Simulation summary

* aqueous [B(C₂O₄)(OH)(H₂O)] complex, tetrahedral, singlet, ligand bound by 2 carboxyl O; ligand, in any protonation state: oxalate: ωB97M-V/SMD//B3LYP-D4 with no outer waters lowest boron–carboxyl oxygen Wiberg bond order 0.68, max WBI(B–O_carboxyl) 0.69, B–OH Wiberg bond index 0.96, Wiberg bond index for B–O(aqua) 0.58